Simulation summary

| Compound | Symmetry | Functional | Result |
|---|---|---|---|
| Rb2MoCl2F4 | C2/m | r2SCAN+U | mean spins with what they induce (Mo) 2 μB |
| HfSc₄N₄ | I4/m | HSE06 hybrid DFT | theoretical band gap 0.00 eV |
| WHgO₃F₂ | P2₁/m | r2SCAN meta-GGA | mean electron effective mass 1.40 electron masses |
| AlLa₄Ge₃ | Pmm2 | r2SCAN meta-GGA | nearest neighbours (Al–Ge) 2.62 Å; nearest neighbours (Ge–Ge) 2.67 Å; nearest neighbours (La–Ge) 3.19 Å; nearest neighbours (La–Al) 3.23 Å |
| CaMg2NpO6 | R3 | r2SCAN+U | electrons per atom (filled shells, Np 6d) 1.7; band centre from the valence band top (filled shells, Np 6d) -3.26 eV; electrons per atom (filled shells, Np 5f) 3.5; band centre from the valence band top (filled shells, Np 5f) -1.23 eV; electrons per atom (filled shells, O 2p) 5.0; band centre from the valence band top (filled shells, O 2p) -1.86 eV |
| Cu₃PtSr₄ | Pmm2 | r2SCAN meta-GGA | absorption of a small sphere in water (400 to 700 nm) 30 μm²/μm³; absorption of a small sphere in water (700 to 1350 nm) 8.9 μm²/μm³ |
| Pu₂PdNaS₄ | Cmcm | r2SCAN meta-GGA | states at the Fermi level 0.65 per eV per atom |
| Sn₂AgSe₃ | Immm | r2SCAN meta-GGA | nearest neighbours (Ag–Se) 2.88 Å; nearest neighbours (Sn–Se) 2.88 Å |